{"compound": "Zr4InC2S", "space_group": "P-6m2", "system": "Va_Zr^{0} center (site 1 of 2), 32-atom cell", "method": "r2SCAN meta-GGA", "average outward displacement of the defect's nearest neighbors [Å]": 0.127, "largest atomic shift in the host crystal [Å]": 0.127}
{"compound": "Hf4MoPd intermetallic", "space_group": "P4/mmm", "system": "(101) face, 9.4 Å film", "method": "DFT-LDA", "remark": "doubtful: it includes the strain energy of another functional's geometry", "surface energy γ [J m-2]": 2.38}
{"compound": "CaZn2Sn2 intermetallic", "space_group": "I4/mmm", "system": "(100) face, 9.0 Å film", "method": "r2SCAN meta-GGA", "surface energy γ [J m-2]": 0.53}
{"compound": "MnGa3 intermetallic", "space_group": "P42/mnm", "system": "(100) face, 9.2 Å film", "method": "DFT (PBEsol)", "remark": "doubtful", "electron work function [eV]": 4.19}
{"compound": "VCr3Pt12 intermetallic", "space_group": "Im-3m", "method": "DFT (PBEsol)", "bulk modulus B [GPa]": 268}
{"compound": "Zr4C3Si", "space_group": "P63/mmc", "method": "HISS", "remark": "doubtful", "density of states within about 0.4 eV of the Fermi energy [states/eV per atom]": 0.165}
{"compound": "Hf5Co2Pt", "space_group": "Fmmm", "system": "Pd substituting for Pt, 1 in 4", "method": "r2SCAN+SOC", "remark": "doubtful: it includes the strain energy of another functional's geometry", "substitution energy [eV]": 1.28}
{"compound": "D022 niobium trialuminide", "system": "Nb_Al^{0} center (site 2 of 2), 36-atom cell, Nb-rich", "method": "DFT (PBEsol)", "E_form [eV]": 1.46}
{"compound": "barium silver fluoride (BaAgF6)", "space_group": "R-3m", "system": "(11-20) face, 7.5 Å film", "method": "BLYP", "density of states within about 0.2 eV of the Fermi energy [states/eV per atom]": 0.514}
{"compound": "NiSn2 intermetallic", "space_group": "Pnma", "system": "(010) face, 8.0 Å film", "method": "DFT (PBEsol)", "surface energy γ [J m-2]": 0.99}
{"compound": "BaLaSi2", "space_group": "Cmcm", "system": "(100) surface, 6.8 Å film", "method": "r2SCAN+rVV10", "remark": "doubtful: it includes the strain energy of another functional's geometry", "surface energy γ [J m-2]": 1.11}
{"compound": "magnesium scandium tin nitride (MgSc6SnN8)", "space_group": "P-42m", "system": "Si_N center (next to 1 Mg and 3 Sc), 1 in 16", "method": "DFT (PBEsol)", "substitution energy [eV]": 5.52}
{"compound": "NiCu2Al intermetallic", "space_group": "P4/mmm", "system": "Zn_Al center, 25% Zn", "method": "HSE03", "density of states within about 0.4 eV of the Fermi energy [states/eV per atom]": 0.311}
{"compound": "K4PtP2", "space_group": "R-3m", "system": "Sr substituting for K (6-fold site), 1 in 16", "method": "SG4", "remark": "doubtful: a missing or small moment may come from starting with too little spin, or none", "density of states within about 0.4 eV of the Fermi energy [states/eV per atom]": 0.625}
{"compound": "iron zirconium arsenide (FeZrAs2)", "space_group": "P4/nmm", "method": "PBEsol+DMFT", "largest persistent d-electron local moment in the paramagnet [Bohr magnetons]": 0.248, "highest instantaneous on-site magnetic moment of the d electrons [Bohr magnetons]": 1.719}
{"compound": "W2ReMoS6Se2", "system": "isolated sheet", "method": "HSE06 hybrid DFT", "remark": "doubtful: it includes the strain energy of another functional's geometry", "enthalpy of mixing from the two-dimensional end members WMoS3Se and WReS3Se of the same structure type [meV per atom]": 3.728}